Calculated properties

CsSc4Ru2Te (Cmcm) by PBE -> net magnetic moment 0.00 μB per atom
Ga₂₁In₁₅N₃₆:Ca (thickness 200 nm, background doping 4e16 cm⁻³) by HSE06 with charge correction, band edges from PBE+U shifted to HSE06 -> level above the valence edge 0.4775 eV